RPBE on rescaled rev-vdW-DF2 geometries gives a single platinum atom substituted into the ruthenium lattice 0.3 Å beneath the (10-11) face (remark: the same calculation in rev-vdW-DF2 missed its lab check on pure metals) a substitution energy of Pt for Ru relative to bulk Pt and bulk Ru of -0.74 eV and an energy change on moving the impurity to this site from an equivalent site 4.4 Å below the surface of -0.72 eV.
RPBE on rescaled rev-vdW-DF2 geometries gives Pt-for-N substitution at one site 4.8 Å below the N-terminated epsilon-TaN(10-11) surface (remark: the same calculation in rev-vdW-DF2 missed its lab check on pure metals) a substitutional formation energy of Pt on the N site relative to bulk Pt and NH3(g) − 3/2 H2 of 6.02 eV.
BEEF-vdW on rescaled rev-vdW-DF2 geometries gives substitutional Mg at the Mo site 4.6 Å below the Si-terminated (10-11) surface of hexagonal MoSi2 (remark: the same calculation in rev-vdW-DF2 missed its lab check on pure metals) a substitution energy of Mg for Mo relative to bulk Mg and bulk Mo of 2.74 eV.
r2SCAN+rVV10 on rescaled rev-vdW-DF2 geometries predicts that Ti-doped Mo(111) (one substitutional Ti in the topmost layer) (remark: the same calculation in rev-vdW-DF2 missed its lab check on pure metals) has a substitution energy of Ti for Mo relative to bulk Ti and bulk Mo of -0.81 eV and an energy change on moving the impurity to this site from an equivalent site 5.2 Å below the surface of -0.25 eV.
BEEF-vdW on rescaled rev-vdW-DF2 geometries gives the Si/Ti-terminated (131) surface of C54-structured TiSi2 containing one Hf-on-Si point defect at a depth of 2.8 Å (crystal axes a, b, c in order of increasing length) (remark: the same calculation in rev-vdW-DF2 missed its lab check on pure metals) a substitution energy of Hf for Si relative to bulk Hf and bulk Si of 1.10 eV and an energy change on moving the impurity to this site from an equivalent site 4.6 Å below the surface of -0.18 eV.
rev-vdW-DF2 predicts that the Mg_Zr defect 1.1 Å beneath the Si-terminated (021) surface of ZrSi2 (lattice parameters c < a < b) (remark: this method missed its lab check on pure metals) has a substitution energy of Mg for Zr relative to bulk Mg and bulk Zr of 2.10 eV and an energy change on moving the impurity to this site from an equivalent site 4.6 Å below the surface of -0.93 eV.
BEEF-vdW on rescaled rev-vdW-DF2 geometries gives In in place of one Si atom 3.4 Å below the Si/Ti-terminated TiSi(210) surface (axes b < c < a) (remark: the same calculation in rev-vdW-DF2 missed its lab check on pure metals) a substitution energy E_sub with InH3 gas minus 3/2 H2 as the In reservoir and solid Si as the Si reservoir of 0.67 eV and an energy change on moving the impurity to this site from an equivalent site 5.0 Å below the surface of 0.14 eV.
BEEF-vdW on rescaled rev-vdW-DF2 geometries gives TiN(100) with one Ti at 2.2 Å depth replaced by Sn (remark: the same calculation in rev-vdW-DF2 missed its lab check on pure metals) a substitution energy E_sub (Sn from solid α-Sn, Ti to solid Ti) of 7.17 eV and an energy change on moving the impurity to this site from an equivalent site 4.2 Å below the surface of 0.36 eV.
r2SCAN+rVV10 on rescaled rev-vdW-DF2 geometries predicts that Ir in place of one Si atom 3.1 Å below the Ni-terminated δ-Ni2Si(100) surface (axes b < a < c) (remark: the same calculation in rev-vdW-DF2 missed its lab check on pure metals; the clean slab may be magnetic; a whole plane shifted sideways, so it may depend on the slab's size) has a substitution energy of Ir for Si relative to bulk Ir and bulk Si of 2.82 eV.